{"compound": "Ta-O scission intermediate (Ta2O5 model cluster: TaO(OH)2-OTaO(OH)2, etchant: HCl, solvent: water)", "system": "3 further explicit waters, etchant at 1 mol/L, its parts already together, a path on which the metal first binds the new group; at this point: with the bond whole and a new group other than water on the metal", "method": "ωB97M-V/SMD//B3LYP-D4", "Ta-O Wiberg bond order (bond to the leaving group)": 0.46, "intrinsic atomic orbital charge on the central Ta [e]": 1.83, "intrinsic atomic orbital charge on the leaving O [e]": -0.81, "Ta-Cl Wiberg bond order (new bond)": 0.60}
{"compound": "InGaZnO4", "space_group": "P2/m", "system": "interstitial N, with its cations ordered, net spin 1 μB at charge +2 and 2 μB at charge +1, in a metastable form at charge +2", "method": "HSE06", "remark": "one charge is never the lowest (negative U); such energies were too low in their lab check", "vertical emission energy if radiative (electron capture at charge +2) [eV]": 0.30, "vertical photoionization energy (hole release from charge +2) [eV]": 2.72}
{"compound": "HCOOH* → CHOH* + O* on Co(0001)", "method": "harmonic transition-state theory on r2SCAN+rVV10//rev-vdW-DF2", "remark": "the same calculation in rev-vdW-DF2 missed its lab check on barriers; the barrier may be far too high, as the path may not begin at the reactant's lowest pose", "log10 of the forward rate constant in s⁻¹ (200 °C)": 4.2, "log10 of the forward rate constant in s⁻¹ (300 °C)": 5.5, "log10 of the forward rate constant in s⁻¹ (400 °C)": 6.4, "log10 of the backward rate constant in s⁻¹ (300 °C, per site at unit coverages)": 5.2, "log10 of the reaction probability per collision from the gas (300 °C)": -4.2}
{"compound": "N dopant at the O site of amorphous In-Zn-O with cation ratio In:Zn = 1:3", "system": "charge 0, with N bonded to Zn at 1.95 Å, Zn at 1.97 Å, Zn at 1.99 Å, Zn at 2.04 Å", "method": "r²SCAN", "remark": "a learned potential made the glass", "Bader charge of that N [e]": -1.24}
{"compound": "2H-WS2", "system": "Au incorporated on the W sublattice, each chemical potential set to the energy per atom of the pure element", "method": "HSE06", "remark": "a lower state may be missing; a hybrid suits this metal reservoir poorly; not checked against measurements", "formation energy with Fermi level at valence band top (charge -2) [eV]": 9.48}
{"compound": "first-order saddle point on the gas-phase ligand-exchange pathway from PtCl2(CO)2 + BH3 to PtHCl(CO)2 + BH2Cl", "system": "along the singlet reaction coordinate", "method": "ωB97X-D3(BJ)", "magnitude of the imaginary frequency [cm-1]": 158, "total Hirshfeld charge on the first reactant's atoms [e]": 0.31}
{"compound": "gaseous AlCl(OH)⁻", "system": "singlet, anion of: chloro(hydroxo)aluminium", "method": "ωB97X-D3(BJ)", "zero-point energy [eV]": 0.387}
{"compound": "gas-phase reaction ZnCl2 + H2S → ZnCl(SH) + HCl", "method": "transition-state theory on ωB97M-V//PBE0-D3(BJ)", "remark": "not checked against measurements; the barrier from the reactants' complex may be much higher", "log10 of the rate per molecule in s⁻¹ under 100 Pa of the co-reactant (200 °C)": -0.4, "log10 of the rate per molecule in s⁻¹ under 100 Pa of the co-reactant (300 °C)": 0.4, "log10 of the rate per molecule in s⁻¹ under 100 Pa of the co-reactant (400 °C)": 0.9}